Computed values

Sc2ZrPd [No. 123], -1% biaxial strain in the (001) plane; optB86b-vdW; Fermi velocity averaged over the Fermi surface 2.876 10⁵ m/s
Pt7Ag [No. 225]; DFT-HSE06 (remark: doubtful); D(E) averaged from about 0.2 eV below to about 0.2 eV above EF 0.836 states/eV per atom
MgCdHg2S4 [R3m]; DFT-HSE06; calculated bandgap energy 1.26 eV
Mn5GaAl4 [No. 123]; DFT-PBEsol (remark: without LO-TO splitting); highest optical phonon frequency at Γ 345 1/cm
FeCoNi2B4 [No. 6]; MACE-MPA-0 (machine-learned potential); lowest optical phonon frequency at Γ (imaginary shown as negative) 157.1 1/cm
Ga2AlN2P [No. 186]; DFT (LDA); D(E) averaged from about 0.4 eV below to about 0.4 eV above EF 0.066 states/eV per atom
Pb2Lu2O5 [No. 123]; mBJ; average electron effective mass 0.36 m_0
AlB2 (aluminium diboride) [No. 191], -2% uniaxial strain along [1-100]; PET-OMat-S (machine-learned potential); volume per atom 8.4 Å3/atom